At the r2SCAN ΔSCF on r2SCAN+rVV10 geometries level, a surface Si atom (bonded to 3 Si, and to Ni of the adsorbate; 1.3 Å below the adsorbate-free surface's top heavy atom; one of 2 alike) beside the adsorbed product of the step Si-H* + NiCp2 → Si-Ni(C5H5)* + CpH on H-covered Si(100)-p(2×1) with all dimers doubly occupied (one H per dimer Si) (areal coverage of 0.85 per square nanometer) (remark: its lab check passed, but had no case like this; the product may have lower forms) shows an E_B(Si 2p3/2) (adsorbate-free surface E_vac = 0, calibrated to one experimental line) of 103.87 eV, an E_B(Si 2p3/2) − E_B(substrate Si 2p3/2) of 0.02 eV, a Si 2p3/2 core-level shift excluding final-state screening, relative to the same line of the substrate of 0.05 eV and a final-state component of the Si 2p3/2 CLS (referenced to the substrate line) of -0.03 eV. At the LAK on r2SCAN geometries level, an In atom (bonded to 6 O at 2.05 to 2.65 Å) in indium gallium oxide (amorphous, 1 In per 5 Ga) (pristine, quenched model 5) (remark: such values missed their lab check, which had only other elements; a learned potential made the glass) shows a quadrupole coupling constant C_Q of ¹¹⁵In of 391 MHz. At the transition-state theory on HSE06-D3(BJ)//r2SCAN+rVV10 level, the reaction O-Zr(C5H5)(NMe2)2* + O3 → O-Zr(C5H5)(NMe2)(NMeCH2-OOOH)* (oxidant's insertion; following O-H* + ZrCp(NMe2)3 → O-Zr(C5H5)(NMe2)2* + HNMe2; the grafted Zr is bonded to two O of the surface) on monoclinic ZrO2(-111) with a bridging hydroxyl coverage of 4.5 OH/nm² (1.33 nm² surface cell) (remark: not checked against measurements; a barrierless path may exist; a lower path may exist; a spin crossing wasn't calculated; an electron probably moves on adsorption; one determinant describes ozone poorly; other bonds change too; the surface has already gained unpaired spins) shows a log k (base 10, s⁻¹) referenced to the adsorbed state, T = 100 °C of -0.5, a log k (base 10, s⁻¹) referenced to the adsorbed state, T = 200 °C of 2.3, a log k (base 10, s⁻¹) referenced to the adsorbed state, T = 300 °C of 4.1 and a log k (base 10, s⁻¹) referenced to the adsorbed state, T = 400 °C of 5.4. According to r2SCAN+rVV10, tetragonal (P4mm) PbZr0.5Ti0.5O3(001) sandwiched between short-circuited Ni(001) electrodes (17 cation planes thick, ending in PbO, ordered alloy, fcc Ni strained to fit the film, single domain, planes counted from the interface that the polarization points away from) (remark: not checked against measurements; an interface reacted) has an average Bader charge of the cations in cation plane 7 of 1.40 e, an average Bader charge of the cations in cation plane 8 of 2.46 e, an average Bader charge of the cations in cation plane 9 of 1.40 e, an average Bader charge of the cations in cation plane 10 of 2.45 e, an average Bader charge of the cations in cation plane 11 of 1.40 e and an average Bader charge of the cations in cation plane 12 of 2.46 e. According to HSE06, Zr on Si's site next to Zr on Si's site in α-quartz SiO2 (P3221) (charge +1, spin 1/2, about C1 symmetry, nucleus: O with 2 Zr at 2.10 to 2.17 Å, with the most spin) has a ¹⁷O principal hyperfine coupling constant (smallest in magnitude) of 88.0 MHz, an intermediate-magnitude principal value of the ¹⁷O hyperfine tensor of 89.4 MHz, a ¹⁷O HFC principal value A_ii (greatest in magnitude) of -297 MHz and a core correction A_1c to the ¹⁷O Fermi-contact hyperfine coupling of 110 MHz. At the PBEsol ΔSCF on r2SCAN+rVV10 geometries level, a Cl atom (bonded to Si of the surface; Cl-surface Si 2.06 Å) of reacted Cl2 (split into 2 × Cl (on Si)) on Si0.5Ge0.5(100)(2×1) surface with one chlorine atom bonded to each end of every dimer (areal coverage of 0.82 per square nanometer) (remark: not checked against measurements; one random arrangement of the alloy; other products may be lower) shows a Cl 2p3/2 core-electron binding energy shift (ΔCEBE) relative to Cl bound to Cl in an isolated Cl2 molecule of -3.24 eV. At the PBEsol (partly with r2SCAN force constants) + T-matrix and Boltzmann transport level, Co on Hf's site in monoclinic HfO2 (P21/c) (charge -2, 3 unpaired electrons, no free-carrier scattering, 1e20 defects/cm³, averaged over directions) (remark: the same calculation in r2SCAN missed its lab check on dopants that give free carriers; the defect's scattering is probably a little low; leaves out scattering by the defect's spin or reorientation; the host's anharmonic force constants fit less well than usual) shows a κ_ph at T = 200 K of 16.5 W/(m K), a κ_ph at T = 400 K of 8.42 W/(m K) and a κ_ph at T = 600 K of 5.85 W/(m K). At the HSE06 (partly with r2SCAN force constants) + T-matrix and Boltzmann transport level, the point defect Ni_{i} in rutile tin dioxide (#136) (defects with charge +2 and 2 unpaired electrons, no phonon scattering by free carriers, mean over crystal directions) (remark: the same calculation in r2SCAN missed its lab check on dopants that give free carriers; the defect's scattering is probably a little low; leaves out scattering by the defect's spin or reorientation) shows a defect concentration n_d that lowers κ_L by 10% at 300 K of 2.1e+19 cm⁻³ and a defect concentration n_d that lowers κ_L by 50% at 300 K of 3e+20 cm⁻³. According to r²SCAN, the B_{Ga}-N_{i} associate in gallium nitride (charge +3, Cs symmetry, local vibrational mode: the 6th highest of 13) (remark: may lie within the host's longitudinal optical band) has a tilt of the defect N atom's oscillation direction away from the c-axis of 33 degrees. At the PBEsol on HSE06 geometries level, Ga on Ti's site next to a vacancy of O in rutile TiO2 (P42/mnm) (charge 0, spin 1/2, about C1 symmetry, nucleus: O with 3 Ti at 1.86 to 2.02 Å, 2.02 Å from the atom with the most spin) (remark: the defect's images may have set the spin's place; the sign means little, as η is near 1) shows a C_Q(¹⁷O) of -1.12 MHz. According to r2SCAN-D4//ωB97X-D3(BJ), the precursor complex for gas-phase protolysis, VOCl3 + HN(CH3)2 → VO(N(CH3)2)Cl2 + HCl (total electron spin 0) (remark: not checked against measurements) has a ΔH_298 with respect to the isolated reactants of -76.9 kJ mol⁻¹. At the HSE06 level, interstitial O near the interfaces of the HfO2/SiO2 stack on Si(110) (3.3 Å into the Si from interface 1, the upper (110) face of Si against SiO2, bonded to 2 Si at charge 0) (remark: one site in one model; shallow levels aren't counted) shows an equilibrium charge state for any Fermi level position in the Si gap of 0.00 e. At the r2SCAN+rVV10 + harmonic transition-state theory on rescaled r2SCAN geometries and vibrations level, F migration by the interstitial mechanism in Os (P63/mmc) (in the fastest direction, along [001], under 1 bar of F2, as if the solution stayed dilute and no compound formed) (remark: not checked against measurements; reaching this path from the most stable site may cost more) shows a common logarithm of the permeability coefficient in atoms per metre per second at 100 °C of -64.0, a common logarithm of the permeability coefficient in atoms per metre per second at 400 °C of -27.3 and a common logarithm of the permeability coefficient in atoms per metre per second at 800 °C of -10.3. According to r²SCAN, nitrogen substituting for nickel at an off-centre position in nickel monosilicide (#62) (MnP-type structure, 96-site supercell) (remark: not checked against measurements) has an energetic preference over off-centered N on a vacant Si site at the Si-rich limit of 1.86 eV and a site preference energy vs. N_i, Si-rich limit of 0.76 eV. According to LC-ωPBE-D3(BJ)/SMD//B3LYP-D4, the cleavage of the Si–N bond in the silicon nitride model cluster Si(NHSiH3)F2-NHSiH3 by aqueous OH⁻ in the presence of N(CH3)4⁺ (microsolvated by 3 additional H2O, c(preassociated etchant) = 1 mol/L, competing associative path, not the lowest path found) (remark: this method missed its lab check; the vibrations don't confirm a saddle; ωB97M-V's Si-N barriers are far below those from measured etch rates) has an effective activation Gibbs energy at 25 °C (maximum rise above the lowest preceding minimum, reactants included) of 49.4 kJ mol⁻¹. At the HSE06+rVV10 on r2SCAN+rVV10 geometries level, isolated Zr atom on defective free-standing ML GaS (one V_S, upper face) (remark: the same calculation in r2SCAN+rVV10 missed its lab check; may not be converged) shows an E_TS (through-sheet penetration, free atom = 0) of -3.47 eV and a transition-state energy for passing through the sheet, relative to an adatom on the pristine sheet of -0.20 eV. At the rev-vdW-DF2 level, the band of the rock of CH3 bonded to Al (mixed with the bend of OH bonded to two Al; antisymmetric Al-C stretch of CH3 bonded to Al; the 3rd highest in wavenumber of 3 such; 7 modes per cell) at the reacting site after the step O-SiMe3* + Al2Me6 → O-Al2Me5* + SiMe4 (earlier: SiMe3(NMe2) binds at O-H and loses NMe2 as HNMe2) on (0001)-oriented α-Al2O3 with a hydroxylated surface (15.3 bridging OH sites/nm²) (cell area 1.4 nm²) (remark: not checked against measurements; the product may have lower forms; less sure, as it couples to atoms that were held) shows an IR intensity per cell from the dynamic dipole normal to the surface of 8.5 km/mol. According to ωB97M-V/SMD//B3LYP-D4 with no outer waters, [Zr(C5HF6O2)(OH)3(H2O)] in aqueous solution (distorted octahedral, singlet, ligand bound by 2 carbonyl O; ligand, in any protonation state: hexafluoroacetylacetonate) has a lowest Wiberg bond order from Zr to the ligand's carbonyl O of 0.35, a highest Wiberg bond order from Zr to the ligand's carbonyl O of 0.36, a WBI_min(Zr–OH) of 0.86, a maximum zirconium–hydroxide bond order (Wiberg) of 0.91 and a Wiberg bond order between Zr and coordinated water of 0.28. According to PBE0-D3(BJ)//ωB97X-D3(BJ), the gas-phase dissociative electron attachment e⁻ + NbF4(OtBu) → NbF4 + OtBu⁻ (remark: not checked against measurements) has a minimum energy thermochemically required for the reaction at 0 K of 2.31 eV. According to harmonic transition-state theory on r2SCAN+rVV10//rev-vdW-DF2, the reaction Mo((CH3)3CN)2(N(CH3)2)2* → Mo(CH3C(CH2)(CH3)N)((CH3)3CN)(N(CH3)2)2* + H* on Mo(110) precovered with 14.3 Al per nm² (1.75 nm² cell) (remark: the same calculation in rev-vdW-DF2 missed its lab check on clean surfaces' barriers; may be too fast, as any rise to the separated fragments isn't counted) has a log₁₀ of the forward rate constant k_f (s⁻¹) at 200 °C of 1.5, a log₁₀ of the forward rate constant k_f (s⁻¹) at 300 °C of 3.4, a log₁₀ of the forward rate constant k_f (s⁻¹) at 400 °C of 4.7 and a log10 of the reaction probability per gas-surface collision at 300 °C of 0.0. According to rev-vdW-DF2//r2SCAN+rVV10, the reaction Sb(CH3)3(g) → Sb(CH3)2* + CH3* (dissociative adsorption) at the two atoms of one dimer (bare Ge and bare Ge) on otherwise H-terminated Ge(001)-(2×1) (2.56 nm² surface cell) (remark: not checked against measurements; one fragment hasn't reached its own site; other bonds change too) has an E_rxn (product vs. separated reactants) of -1.62 eV. At the r2SCAN+rVV10 on rev-vdW-DF2 geometries level, an ordered monolayer of the phosphonic acid C6H2F5O3P (R-PO(OH)2 → RPO3H* + ½ H2, R = pentafluorophenyl) on Ta(110) (clean surface) (molecular coverage 3.72 nm⁻², 2 per periodic cell) (remark: not checked against measurements) shows an average reaction energy per adsorbate (uncoated surface and gas as reference, negative = favourable) of -3.60 eV and a surface work function prior to functionalisation of 5.00 eV. At the r2SCAN-D4/SMD//B3LYP-D4 level, the bond-breaking attack of HF with H3O⁺ on the Si–Si bond of the Si model cluster SiF3-SiH3 in water (microsolvated by 3 additional H2O, c(preassociated etchant) = 1 mol/L, associative path) (remark: this method missed its lab check) shows a Gibbs free energy of association of the separated reactants into the reactant complex at 25 °C of 27.0 kJ mol⁻¹, a G(TS1) − G(separated reactants) for Si–F bond formation with H transfer at 25 °C of 36.5 kJ mol⁻¹, a free energy of the adduct intermediate relative to the isolated reactants at 25 °C of 39.6 kJ mol⁻¹, a free-energy change at 25 °C on going from the separated reactants to the second transition state (in which Si–Si breaks and H is transferred) of 130.1 kJ mol⁻¹ and a Gibbs energy ΔG of the post-reactive complex relative to the reactants at infinite separation (25 °C) of -75.9 kJ mol⁻¹. According to G0W0@ωB97X-D3(BJ)//ωB97X-D3(BJ), gaseous Mn(OH) (name: hydroxomanganese) (remark: not checked against measurements) has a binding energy of occupied level 7, counted from the highest, with levels of like energy grouped of 15.8 eV, a binding energy of occupied level 8, counted from the highest, with levels of like energy grouped of 16.6 eV and a binding energy of occupied level 9, counted from the highest, with levels of like energy grouped of 29.2 eV. At the r²SCAN level, diffusion of the Al self-interstitial along the coincidence interface of Al3Sc(111) with Ru(0001) (3:13 interface supercell, azimuthal rotation 16.1°, misfit strain of 2.7% and 2.7% taken up by Ru) (remark: this method missed its lab check; an idealized interface; may depend on the cell's width; metastable, as the host can rebuild around the defect) shows a ΔE_seg (reference: same defect in bulk Al3Sc, negative = segregation favored) of -1.65 eV. According to transition-state theory on rev-vdW-DF2//r2SCAN+rVV10, the reaction N-H* + Ti(OMe)4 → N-Ti(OMe)3* + MeOH (first ligand exchange) on β-Si3N4(0001) functionalized with 6.0 NH2 and 6.0 NH per square nanometer (1.50 nm² supercell) (remark: r2SCAN+rVV10 missed its lab check on barriers; the products lie above the transition state) has a decadic logarithm of the unimolecular rate constant (s⁻¹) for reaction of the adsorbed complex at 100 °C of 6.1, a decadic logarithm of the unimolecular rate constant (s⁻¹) for reaction of the adsorbed complex at 200 °C of 7.6, a decadic logarithm of the unimolecular rate constant (s⁻¹) for reaction of the adsorbed complex at 300 °C of 8.6 and a decadic logarithm of the unimolecular rate constant (s⁻¹) for reaction of the adsorbed complex at 400 °C of 9.3. According to r²SCAN, ZB Zn0.67Mg0.33O containing 16.7% calcium (cation basis) (cell and ions relaxed to zero stress, single Zn24Mg16Ca8O48 SQS cell) (remark: the same calculation in HSE06 missed its lab check) has a calculated band gap (counting any defect levels) of 2.32 eV. At the r²SCAN level, a Ga atom (bonded to 4 O and 1 H; to 5 O without the defect; 1.77 Å from the defect) at an O vacancy holding one H (charge +1; as H on metal; the missing O was bonded to 3 Ga; nearest metals Ga at 1.9 Å, Ga at 2.0 Å, Ga at 2.3 Å, Ga at 3.4 Å and Ga at 3.4 Å) in gallium zinc oxide (amorphous, 5 Ga per 1 Zn) (remark: such values missed their lab check; a learned potential made the glass) shows a nuclear quadrupole coupling constant C_Q of ⁷¹Ga of 7.4 MHz and an electric-field-gradient (EFG) asymmetry η of 0.41. According to harmonic transition-state theory on optB88-vdW//rev-vdW-DF2, the reaction CH3* → CH2* + H* on Si-terminated MnP-type RhSi(011) (axes b < a < c) precovered with 8.8 CH3 per nm² (surface cell area 1.58 nm²) (remark: the same calculation in rev-vdW-DF2 missed its lab check on clean surfaces' barriers; the layer rearranges into a lower form than its reference; the layer has a lower arrangement that the search missed; counts from the reactant's rearranged layer; the search may have missed a lower arrangement of the layer) has a log₁₀ of the forward rate constant k_f (s⁻¹) at 200 °C of 5.1, a log₁₀ of the forward rate constant k_f (s⁻¹) at 300 °C of 6.5 and a log₁₀ of the forward rate constant k_f (s⁻¹) at 400 °C of 7.5. According to r2SCAN+rVV10, a lone S ad-atom on Re(0001) has a distance to the closest Re atom at the transition state for the easiest surface hop of 2.31 Å, a transition-state height above the clean surface's topmost atom, for the lowest-barrier hop of 1.86 Å, a net Bader charge at the saddle point of the lowest-energy hopping path of -0.68 e and an adatom spin moment magnitude (Hirshfeld) at the lowest-barrier hopping saddle point of 0.00 μB. At the PBEsol with a finer k-mesh on r2SCAN+rVV10 geometries level, an orthorhombic (Pca2_1) Hf0.5Zr0.5O2(001) ferroelectric capacitor with O-terminated RuO2(100) electrodes at zero bias (8 cation planes thick, ordered alloy, rutile RuO2 strained to fit the film, abrupt single-domain model, polarization counted from cubic fluorite, polarized from bottom to top, with one O moved from the film's outermost layer into the electrode at the top interface, one per 79 Å², neutral cell) (remark: the same calculation in r2SCAN+rVV10 missed its lab check; the film became distorted at an interface) shows an O transfer energy from the film into the electrode of 4.62 eV. According to HSE06, V_Ga near the Al2SiO5/GaN(0001) interface (interface 1: Ga-polar GaN(0001) against Al2SiO5, site 6.1 Å into GaN with 4 N neighbours) (remark: one site in one model; a metastable level; the defect moves or rebonds away from this site; a broken-symmetry spin state; this method missed its lab check) has a Fermi level position above the GaN VBM where the stable charge state changes between +2 and +1 of 1.67 eV, an E_c − E(+2/+1), GaN of 1.54 eV, a (+2/+1) charge transition level above the VBM of amorphous Al2SiO5 of 2.45 eV and a conduction band minimum of amorphous Al2SiO5 minus the (+2/+1) charge transition level of 3.26 eV.